Simulation summary

Q: What does rev-vdW-DF2 give for the (11-20) MoZrN2 surface (P-6m2, hexagonal) (6.0 Å thick layer)?
A: The electronic density of states near the Fermi level (within about 0.2 eV) is 0.894 states/eV per atom.

Q: What does DFT-LDA give for the (001) Cu4Pt surface (Immm, orthorhombic) (13.2 Å thick layer)?
A: The electronic density of states near the Fermi level (within about 0.2 eV) is 0.392 states/eV per atom.

Q: What does DFT (PBE) give for the (11-20) Nb3TiC2N2 surface (P-6m2, hexagonal) (6.1 Å thick layer)?
A: The electronic density of states near the Fermi level (within about 0.2 eV) is 0.532 states/eV per atom.

Task: estimate the DFT (PBE) result for the (100) surface of D022 VAl3 (I4/mmm) (5.7 Å film).
Answer: electronic density of states near the Fermi level (within about 0.2 eV) 0.699 states/eV per atom, spin polarization ratio near the Fermi energy -15.16 % and largest on-site spin moment 0.731 μ_B

Task: estimate the vdW-DF-cx result for the (10-10) In3Ag2 surface (P-3m1, trigonal) (4.1 Å thick layer).
Answer: electronic density of states near the Fermi level (within about 0.2 eV) 0.681 states/eV per atom

Task: estimate the DFT (PBE) result for the (0001) Pb3Ba surface (R-3m, rhombohedral) (22.9 Å thick layer).
Answer: electronic density of states near the Fermi level (within about 0.2 eV) 0.488 states/eV per atom

Task: estimate the DFT-LDA result for beta1-ZnNi.
Answer: electronic density of states near the Fermi level (within about 0.2 eV) 0.312 states/eV per atom and mean Fermi velocity ⟨vF⟩ 7.103 10⁵ m/s

Task: estimate the DFT (PBEsol) result for the (110) Zn2La surface (Imma, orthorhombic) (5.9 Å thick layer).
Answer: electronic density of states near the Fermi level (within about 0.2 eV) 0.836 states/eV per atom

Q: What does DFT-LDA give for Te (Cmmm, orthorhombic)?
A: The electronic density of states near the Fermi level (within about 0.2 eV) is 0.546 states/eV per atom and the mean Fermi velocity ⟨vF⟩ is 16.12 10⁵ m/s.

Task: estimate the DFT-LDA result for the (100) surface of BaMnGe (P4/nmm) (9.9 Å film) (remark: doubtful: this method may have relaxed the cell to another structure than the given one).
Answer: electronic density of states near the Fermi level (within about 0.2 eV) 0.954 states/eV per atom, spin polarization ratio near the Fermi energy 19.39 % and largest on-site spin moment 1.389 μ_B

Task: estimate the DFT-LDA result for the (110) surface of Ti2AgCu (P4mm) (4.5 Å film).
Answer: electronic density of states near the Fermi level (within about 0.2 eV) 1.307 states/eV per atom

Task: estimate the DFT (PBE) result for a (100) surface slab of WP (~11 Å thick, outermost P replaced by N).
Answer: electronic density of states near the Fermi level (within about 0.2 eV) 0.601 states/eV per atom